When Ga$_4$Au$_3$IrGd$_2$ (space group P$\bar{4}$m2) is calculated with DFT-r2SCAN, the heat of formation is -0.7 eV/atom. We ran r2SCAN+rVV10 on Cs3CoFeO5 (space group Pc) and found that its heat of formation is -1.6 eV/atom. When Cu2(SO4)3 (space group R-3) is calculated with DFT-r2SCAN, the heat of formation is -1.1 eV/atom. When RbCr3O8 (space group P-3) is calculated with r2SCAN+U, the heat of formation is -2.0 eV/atom. When ReLiRbCl$_6$ (space group Pmmm) is calculated with r2SCAN+rVV10, the heat of formation is -1.4 eV/atom. We ran DFT-r2SCAN on Bi$_2$Ba$_4$O (space group I4mm) and found that its heat of formation is -1.7 eV/atom. When Rh$_7$Mn$_5$Te$_2$ (space group R$\bar{3}$m) is calculated with DFT-PBE, the heat of formation is -0.1 eV/atom. When Li2CuVS4 (space group I-4) is calculated with r2SCAN+rVV10, the heat of formation is -1.0 eV/atom. When PdSrSi (space group P2$_1$3) is calculated with DFT-PBE, the heat of formation is -0.8 eV/atom. We ran DFT-r2SCAN on Mn$_5$S$_6$O$_{24}$ (space group P$\bar{1}$) and found that its heat of formation is -1.7 eV/atom. We ran r2SCAN+rVV10 on Pb3SiO5 (space group R3) and found that its heat of formation is -1.9 eV/atom. We ran DFT-PBE on BiLi$_6$KO$_6$ (space group R$\bar{3}$m) and found that its heat of formation is -1.7 eV/atom. When Ba$_2$AsTe (space group R$\bar{3}$m) is calculated with DFT-PBE, the heat of formation is -1.2 eV/atom. When LiRh2Si2 (space group I4/mmm) is calculated with DFT-PBE, the heat of formation is -0.7 eV/atom. When V$_6$P$_2$N (space group P$\bar{6}$2m) is calculated with DFT-r2SCAN, the heat of formation is -0.8 eV/atom. When FeMnBiSrO$_6$ (space group R3) is calculated with r2SCAN+U, the heat of formation is -2.0 eV/atom.